aniline adsorbed on α-quartz SiO2(10-10) with 7.6 vicinal silanols per nm² (coverage 0.76 per nm², intact) was studied in rev-vdW-DF2//r2SCAN+rVV10 (remark: the same calculation in r2SCAN+rVV10 missed its lab check), where its binding energy to the surface (negative if bound) equals -0.73 eV.
The band of the antisymmetric Hf-O stretch of O bonded to three Hf and Ti (mixed with the Hf-O stretch of O bonded to Hf and Ti; Ti-O stretch of O bonded to three Hf and Ti; one mode per cell) at the reacting site after the step O-H* + TiCl4 → O-TiCl3* + HCl on hydroxylated (-111)-oriented monoclinic HfO2 surface with 2.3 × 10¹⁴ terminal and 2.3 × 10¹⁴ bridging OH per cm² (cell area 1.3 nm²) was studied in r2SCAN+rVV10 (remark: the product may have lower forms; less sure, as it couples to atoms that were held), where its participation of the named motion in the band equals 34 %.